Computed values

Compound; Space group; Case; Functional; Remark; Result
VNbSe4; P-6m2; -; DFT (LDA); -; "D(E) averaged from about 0.2 eV below to about 0.2 eV above EF 0.825 states/eV per atom; spin polarisation near the Fermi level -15.47 %; largest single-site spin moment (m_max) 0.572 Bohr magnetons"
Ta2Nb2AsP3; Cm; +1.2% biaxial strain in the (010) plane; optB88-vdW; doubtful; D(E) averaged from about 0.2 eV below to about 0.2 eV above EF 0.137 states/eV per atom
Ir6AgNi; P-6m2; -; DFT-PBEsol; -; "D(E) averaged from about 0.2 eV below to about 0.2 eV above EF 1.741 states/eV per atom; spin polarisation near the Fermi level -11.42 %; largest single-site spin moment (m_max) 0.557 Bohr magnetons"
Mn2Co2N; P4/mmm; -2% biaxial strain in the (110) plane; DFT-PBEsol; -; "D(E) averaged from about 0.2 eV below to about 0.2 eV above EF 1.349 states/eV per atom; spin polarisation near the Fermi level 19.14 %; largest single-site spin moment (m_max) 1.623 Bohr magnetons; energy relative to the unstrained structure 10.14 meV per atom; mean in-plane normal stress in the tension-positive convention -8.203 GPa"
Mn3NiN; P4/mmm; -; DFT-r2SCAN; -; "D(E) averaged from about 0.2 eV below to about 0.2 eV above EF 0.699 states/eV per atom; spin polarisation near the Fermi level -37.43 %; largest single-site spin moment (m_max) 3.311 Bohr magnetons"
MoF; Fm-3m; at 10 GPa; DFT (LDA); -; "D(E) averaged from about 0.2 eV below to about 0.2 eV above EF 1.523 states/eV per atom; ⟨vF⟩ 3.600 10⁵ m/s"
A15 V3Ge; Pm-3n; -; optB88-vdW; -; D(E) averaged from about 0.2 eV below to about 0.2 eV above EF 1.511 states/eV per atom
Ti5Nb; Pmmm; -1.2% biaxial strain in the (010) plane; DFT-PBE; -; "D(E) averaged from about 0.2 eV below to about 0.2 eV above EF 1.694 states/eV per atom; mean in-plane normal stress in the tension-positive convention -0.466 GPa"
PdSi; P213; -; rSCAN; -; D(E) averaged from about 0.2 eV below to about 0.2 eV above EF 0.294 states/eV per atom
CrAsBr; P-6m2; on the lattice of MoAsBr; DFT-PBEsol; -; "D(E) averaged from about 0.2 eV below to about 0.2 eV above EF 1.014 states/eV per atom; spin polarisation near the Fermi level 1.64 %; largest single-site spin moment (m_max) 3.072 Bohr magnetons"
TiWC; P3m1; -; DFT-PBEsol; -; "D(E) averaged from about 0.2 eV below to about 0.2 eV above EF 0.330 states/eV per atom; ⟨vF⟩ 2.261 10⁵ m/s"
TlCuTiN2; P-4m2; -; BLYP; -; D(E) averaged from about 0.2 eV below to about 0.2 eV above EF 0.263 states/eV per atom
HfNbN2; P-6m2; -; r2SCAN+rVV10; -; "D(E) averaged from about 0.2 eV below to about 0.2 eV above EF 0.338 states/eV per atom; ⟨vF⟩ 4.608 10⁵ m/s"
Sr2HfLaO6; Fm-3m; -; DFT (LDA); -; D(E) averaged from about 0.2 eV below to about 0.2 eV above EF 0.596 states/eV per atom
MnFeTe2; P-3m1; +0.5% uniaxial strain along [0001]; DFT-PBE; doubtful; "D(E) averaged from about 0.2 eV below to about 0.2 eV above EF 0.468 states/eV per atom; spin polarisation near the Fermi level 38.36 %"
RhCuAl2; P4/mmm; -; DFT-r2SCAN; -; "D(E) averaged from about 0.2 eV below to about 0.2 eV above EF 0.282 states/eV per atom; ⟨vF⟩ 7.385 10⁵ m/s"
Nb6CoCu; Pm-3; +1.6% uniaxial strain along [001]; DFT (LDA); -; "D(E) averaged from about 0.2 eV below to about 0.2 eV above EF 0.947 states/eV per atom; energy relative to the unstrained structure 3.858 meV per atom"
GeSiCSn; P3m1; -; vdW-DF2; -; D(E) averaged from about 0.2 eV below to about 0.2 eV above EF 0.198 states/eV per atom
CaPb3; Pm-3m; -; SCAN; doubtful: the k-mesh, or the interpolation on it, may be too coarse; "D(E) averaged from about 0.2 eV below to about 0.2 eV above EF 0.449 states/eV per atom; ⟨vF⟩ 4.883 10⁵ m/s"
SnSi3Ge4; R3m; -0.75% biaxial strain in the (0001) plane; GFN1-xTB (tight binding); -; "D(E) averaged from about 0.2 eV below to about 0.2 eV above EF 0.059 states/eV per atom; energy relative to the unstrained structure 1.246 meV per atom; mean in-plane normal stress in the tension-positive convention -1.024 GPa"
IrRh2Co3; Cm; +2.25% shear strain between [010] and [001]; DFT-PBEsol; -; "D(E) averaged from about 0.2 eV below to about 0.2 eV above EF 1.349 states/eV per atom; spin polarisation near the Fermi level 8.58 %; largest single-site spin moment (m_max) 1.617 Bohr magnetons; energy relative to the unstrained structure 2.474 meV per atom; shear stress 2.872 GPa"
Li2CuBi; Fm-3m; -; AM05; -; "D(E) averaged from about 0.2 eV below to about 0.2 eV above EF 0.335 states/eV per atom; ⟨vF⟩ 7.503 10⁵ m/s"
AuBiSe2; P3m1; -; revPBE+D3(BJ); -; "D(E) averaged from about 0.2 eV below to about 0.2 eV above EF 0.317 states/eV per atom; ⟨vF⟩ 3.898 10⁵ m/s"
RhCu3; Cmmm; -0.75% biaxial strain in the (001) plane; DFT-PBE; -; "D(E) averaged from about 0.2 eV below to about 0.2 eV above EF 0.744 states/eV per atom; ⟨vF⟩ 3.798 10⁵ m/s; energy relative to the unstrained structure 1.319 meV per atom"